{"formula": "Sr2ErReO6", "sg": "Fm-3m", "xc": "DFT-r2SCAN", "Curie–Weiss temperature excluding 4f moments [K]": 187}